Simulation summary

According to PBEsol, CuAgSc2 in Cmcm, No. 63 has a θ_D from elastic constants of 293.9 K.
According to PBEsol, Sc2Y4C3 in C2/m, No. 12 has a θ_D from elastic constants of 311.5 K.
At the LDA level, PbCa2Sb2 in Immm, No. 71 shows a θ_D from elastic constants of 218.5 K.
At the r²SCAN level, Ga3AlMg2O8 in R-3m, No. 166 shows a θ_D from elastic constants of 663.7 K.
According to PBEsol, zinc indium selenide in P-42m, No. 111 has a θ_D from elastic constants of 214.0 K.
At the HSE03 level, KCuO in Cmcm shows a θ_D from elastic constants of 197.3 K.
At the HSE06 level, La2Ag2ON3 in Pm, No. 6 shows a θ_D from elastic constants of 329.6 K.
According to r²SCAN, MoNb2Si6 in C222, No. 21 has a θ_D from elastic constants of 701.3 K.